Calculated properties

formula; space group; system; theory; remark; E_surf [J m-2]
Rh5Pd(110) surface; P4/mmm; 5.7-Å-thick slab; optPBE-vdW; doubtful: it includes the strain energy of another functional's geometry; 2.28
SrIr2SnSb(100) surface; P4/nmm; 6.6-Å-thick slab; HSE12s; doubtful: it includes the strain energy of another functional's geometry; 1.00
Cd4HgS4Se(010) surface; Cm; 8.3-Å-thick slab; AM05; doubtful: it includes the strain energy of another functional's geometry; 0.35
scandium(III) telluride(11-20) surface; R-3; 7.0-Å-thick slab; r²SCAN+SOC; doubtful: it includes the strain energy of another functional's geometry; 0.53
Pd3Cu2; P4/mmm; (110) surface, 7.7 Å film; r2SCAN; -; 1.72
Pt6Cu5As(001) surface; Immm; 5.9-Å-thick slab; HSE06; doubtful: it includes the strain energy of another functional's geometry; 1.91
HfNiP(11-20) surface; P6_3/mmc; 5.5-Å-thick slab; LDA; doubtful: it includes the strain energy of another functional's geometry; 2.50
Rh2Pt(110) surface; I4/mmm; 9.5-Å-thick slab; r²SCAN+SOC; -; 2.46
Mg4Zr5(100) surface; I4/mmm; 4.7-Å-thick slab; HSE12s; doubtful: it includes the strain energy of another functional's geometry; 1.52
nickel disulfide(100) surface; Pnnm; 13.6-Å-thick slab; PET-OMat-S (machine-learned potential); -; 0.53
Ca2PtAu(110) surface; P2_1/m; 10.2-Å-thick slab; HISS; doubtful: it includes the strain energy of another functional's geometry; 1.00
Y3Sc2(001) surface; C2/c; 4.1-Å-thick slab; HISS; doubtful: it includes the strain energy of another functional's geometry; 1.21
Ag2Nb3Se6Te; Amm2; (010) surface, 10.2 Å film; optB88-vdW; doubtful: it includes the strain energy of another functional's geometry; 0.92
Zr4RhGa(100) surface; I422; 13.3-Å-thick slab; LDA; doubtful: it includes the strain energy of another functional's geometry; 2.20
ScFe6Ge4; R-3m; (0001) surface, 6.5 Å film; PET-OMat-S (machine-learned potential); not the ground state; 1.33
GaAlBAs3(100) surface; Imm2; 7.5-Å-thick slab; MACE-MPA-0 (machine-learned potential); -; 0.48
Mg2AuGaSe4(100) surface; I-42m; 11.9-Å-thick slab; PET-OMat-S (machine-learned potential); -; 0.43
Fr2MgF4(100) surface; I4/mmm; 6.3-Å-thick slab; HSE06; -; 0.31
AuCu2(001) surface; I4_1/amd; 5.7-Å-thick slab; r²SCAN+rVV10+SOC; -; 1.54
KNa2P; Pmmn; (100) surface, 14.7 Å film; PET-OMat-S (machine-learned potential); -; 0.39
Ir3Co2(10-11) surface; R-3m; 6.9-Å-thick slab; PBEsol; -; 3.07
FeCo3(10-10) surface; P-3m1; 6.4-Å-thick slab; PBEsol; -; 2.86
Rh4Co; I4/m; (110) surface, 8.3 Å film; HISS; doubtful: it includes the strain energy of another functional's geometry; 1.87
CaLaIrCu(110) surface; Amm2; 8.6-Å-thick slab; HSE06; doubtful: it includes the strain energy of another functional's geometry; 0.82
Pd2AuCu3(110) surface; P4/mmm; 6.4-Å-thick slab; HSE06; doubtful: it includes the strain energy of another functional's geometry; 1.26
La3Cu4P4O2(101) surface; I4/mmm; 3.9-Å-thick slab; MACE-MPA-0 (machine-learned potential); -; 0.88
SrMg2Rh; Cmcm; (001) surface, 12.0 Å film; HSE06; doubtful: it includes the strain energy of another functional's geometry; 0.72
matlockite-type BaFI(100) surface; -; 9.2-Å-thick slab; AM05; -; 0.34
K3In2Br5; I4/mmm; (110) surface, 13.0 Å film; HSE06; -; 0.07
Y4SiGeS2(100) surface; I-4m2; 5.6-Å-thick slab; PBEsol; -; 0.83
RhCu5(010) surface; C2/m; 5.4-Å-thick slab; r2SCAN; -; 1.91
YFeF6; C2/m; (100) surface, 7.9 Å film; SevenNet-0 (machine-learned potential); -; 0.87